First-principles data

- low-density amorphous structure of InGaZnO₄ at 4.75 grams per cubic centimetre, O atom (bonded to 1 In, 1 Ga and 1 Zn; 3.30 Å from the defect) at interstitial H (charge -1; as a hydroxyl; nearest metals Ga at 2.4 Å, Zn at 2.6 Å, In at 2.6 Å, Ga at 3.0 Å and Ga at 3.1 Å): r2SCAN (remark: such values missed their lab check; a learned potential made the glass; metals trap two of the electrons, and in HSE06 such forms are almost never as stable as charge +1; includes a lasting rearrangement of the glass) quadrupole coupling C_Q of ¹⁷O 3.51 MHz, field-gradient asymmetry η 0.73